DFT results

Compound	Space group	System	Theory	Remark	Result
Ti<sub>5</sub>Ru<sub>6</sub>As	-	(001)-oriented film, around 13 Å in thickness, indices relative to the ordered structure's axes	HSE06	-	N(E) within ~0.2 eV of E<sub>F</sub> 0.422 states/eV per atom
PdPt<sub>3</sub>Ni<sub>4</sub>Ge<sub>2</sub>Ti<sub>2</sub>	I4mm, #107	-	MACE-MPA-0 (machine-learned potential)	-	highest Γ-point phonon frequency of the simulation cell 266.3 1/cm
MnFe<sub>2</sub>Pt<sub>2</sub>Ni	P4/mmm, #123	(110) surface, film 7.6 angstroms in thickness	SevenNet-0 (machine-learned potential)	not the ground state	surface energy 1.14 J/m²
Ti<sub>5</sub>In<sub>11</sub>	P4mm, #99	Hg atom occupying an In lattice site (site 1 of 7), 1-in-22 replacement	r²SCAN	-	ΔE<sub>sub</sub> 0.28 eV
ScIn<sub>3</sub>Ga<sub>4</sub>O<sub>12</sub>	C2/m, #12	-	HSE06	-	ΔH<sub>f</sub> -2.05 eV per atom
Al2AsSb	Cm	neutral Al vacancy (next to 2 Al, 4 As and 2 Sb), 32-atom cell, from the pure elements	PBEsol	-	energy of formation 0.92 eV
ScPS<sub>4</sub>	P-1, #2	two-dimensional crystal, 1L nanosheet	r²SCAN+D3(BJ)	-	hole eff. mass (directional harmonic avg.) 1.779 m0
MnCoP<sub>6</sub>	C2/m, #12	-	HSE06	-	N(E) within ~0.4 eV of E<sub>F</sub> 0.058 states/eV per atom; near-E<sub>F</sub> spin polarization -79.31 %; maximum spin magnetic moment on a single atom 2.177 μ_B